{"compound": "2×1-reconstructed Si(100) slab with both atoms of every dimer singly F-terminated", "system": "F atom (bonded to Si of the surface; one of 2 alike) of reacted XeF2 (split into Xe (with no bond to the surface) and 2 × F (on Si)), coverage 0.85 × 10¹⁴ cm⁻²", "method": "HSE06 ΔSCF on r²SCAN+rVV10 geometries", "remark": "not checked against measurements; other products may be lower", "ΔBE(F 1s) vs. F bonded to Xe in XeF2(g) [eV]": 0.85}
{"compound": "amorphous Al2O3 with 7.2 F per nm²", "system": "F atom (bonded to C; one of 2 alike) of intact adsorbed CHF3, coverage 0.90 per nm²", "method": "HSE06 ΔSCF on r²SCAN+rVV10 geometries", "remark": "not checked against measurements; one small patch, and a learned potential made the glass; the surface is metastable, as it has a lower form", "ΔBE(F 1s) vs. F bonded to C in CHF3(g) [eV]": 0.75}
{"compound": "monoclinic HfO2", "space_group": "P21/c", "system": "F on O's site next to In on Hf's site, charge 0, on the O site with 3 Hf at 2.04 to 2.14 Å, atom: F with 2 Hf at 2.13 to 2.15 Å, 1 In at 2.37 Å and 4 O at 2.56 to 2.70 Å, part of the defect", "method": "HSE06 ΔSCF on r²SCAN geometries", "remark": "such values missed their lab check, which had only other elements", "F 1s core-level shift with respect to F_O in the +1 charge state [eV]": -0.59}
{"compound": "α-cristobalite SiO2(101) surface with 4.9 single silanol groups per nm²", "system": "F atom (bonded to B; F-B 1.37 Å; one of 2 alike) of intact adsorbed BF3, coverage 0.61 × 10¹⁴ cm⁻²", "method": "PBEsol ΔSCF on r²SCAN+rVV10 geometries", "remark": "not checked against measurements", "ΔBE(F 1s) vs. F bonded to B in BF3(g) [eV]": -2.52}
{"compound": "InGaZnO4 (amorphous, bare surface)", "system": "F atom (bonded to Xe, and to In of the surface) of intact adsorbed XeF2, coverage 0.86 × 10¹⁴ cm⁻²", "method": "PBEsol ΔSCF on r²SCAN+rVV10 geometries", "remark": "not checked against measurements; one small patch, and a learned potential made the glass; at best metastable, as a reacted form is lower; less sure, as electrons probably drifted into a level that the hole pulls down", "ΔBE(F 1s) vs. F bonded to Xe in XeF2(g) [eV]": -0.60}